Simulation summary

Calculations on Sr<sub>2</sub>Bi<sub>2</sub>O<sub>2</sub>S<sub>3</sub> (space group C2/m) with r2SCAN+rVV10 (remark: with spin-orbit coupling) yield a formation energy with respect to competing phases of 46 meV/atom.
Calculations on TiSnSb (space group Fddd) with DFT (r2SCAN) (remark: with spin-orbit coupling) yield a formation energy with respect to competing phases of 51 meV/atom.
Calculations on Mg<sub>2</sub>Ru<sub>3</sub>O<sub>8</sub> (space group C2/m) with DFT (r2SCAN) yield a formation energy with respect to competing phases of 103 meV/atom.
With DFT (r2SCAN), we obtain for NaMg<sub>4</sub>Sn<sub>2</sub> (space group P4<sub>2</sub>/mnm) a formation energy with respect to competing phases of 65 meV/atom and a total density of states (TDOS) at E<sub>F</sub> of 0.24 per eV per atom.
Calculations on cubic GeTe (space group Fm-3m) with r2SCAN+rVV10 (remark: with spin-orbit coupling) yield a formation energy with respect to competing phases of 52 meV/atom.
With r2SCAN+rVV10, we obtain for BiSbTeSe<sub>2</sub> (space group R3m) a formation energy with respect to competing phases of 23 meV/atom and an E<sub>coh</sub> of 2.92 eV/atom.